Simulation summary

r2SCAN meta-GGA run on Cu₃VTe₃Se in R3m finished: net spin moment = 0.00 μB per atom
r2SCAN meta-GGA run on CuSn2Sb3 in Cc finished: net spin moment = 0.00 μB per atom
r2SCAN meta-GGA run on Fe2Pt in I4/mmm finished: net spin moment = 0.00 μB per atom
r2SCAN meta-GGA run on Gd2Al3 in Fdd2 finished: net spin moment = 3.15 μB per atom
r2SCANh run on LuGa₂₄Al₇N₃₂ in P1 finished: net spin moment = 0.00 μB per atom
r2SCAN meta-GGA run on NaV3O7 in C2 finished: net spin moment = 0.18 μB per atom
r2SCAN+rVV10 run on Ta₂Se in P4/nmm finished: net spin moment = 0.00 μB per atom
r2SCAN meta-GGA run on SrAgSn in Pnma finished: net spin moment = 0.00 μB per atom
r2SCAN meta-GGA run on Rb₃TcN₃ in P2₁/c finished: net spin moment = 0.00 μB per atom
r2SCAN meta-GGA run on Zr₄CoN₂ in Cmcm finished: net spin moment = 0.00 μB per atom
r2SCAN meta-GGA run on BiInTeO₆ in P3̄1c finished: net spin moment = 0.00 μB per atom
HSE06 hybrid DFT run on ZnBeGe2N4 in Pmn21 finished: net spin moment = 0.00 μB per atom
r2SCAN meta-GGA run on Fe6Sn23 in Fm-3m finished: net spin moment = 0.00 μB per atom
r2SCAN meta-GGA run on TbCu4Al8 in I4/mmm (remark: 4f moments left out) finished: net spin moment = 0.00 μB per atom
r2SCAN+rVV10 run on Dy₄HgSe₂ in R3̄m (remark: 4f moments left out; the magnetic order is undecided) finished: net spin moment = 0.12 μB per atom
r2SCAN meta-GGA run on Fe₃Pd₅ in Cmmm finished: net spin moment = 1.45 μB per atom
DFT (PBEsol) run on MgCu₄In in F4̄3m finished: net spin moment = 0.00 μB per atom
r2SCAN+U+rVV10 run on NaGdTiO4 in Pbcm finished: net spin moment = 0.00 μB per atom
r2SCAN meta-GGA run on Ag2In3 in P-3m1 finished: net spin moment = 0.00 μB per atom
DFT (PBEsol) run on Ti₄MoTe₄ in I4/m finished: net spin moment = 0.00 μB per atom
r2SCANh run on Hg₇Zn₈SnS₁₆ in P1 finished: net spin moment = 0.00 μB per atom
r2SCAN+U run on Cu₈Mn₇PdO₁₆ in P1̄ (remark: the magnetic order is undecided) finished: net spin moment = 0.09 μB per atom
r2SCAN meta-GGA run on FeCo₄Ga₅ in R3̄m finished: net spin moment = 0.00 μB per atom
r2SCAN+rVV10 run on Hf₃N in R3̄c finished: net spin moment = 0.00 μB per atom